compound  symmetry  system  method  result
Sc2NaAsS2  R3m  -  DFT-r2SCAN  bulk elastic modulus 63 GPa
Al6TeO12  P-31c  (0001) slab  DFT-r2SCAN  valence band maximum below the vacuum level 7.13 eV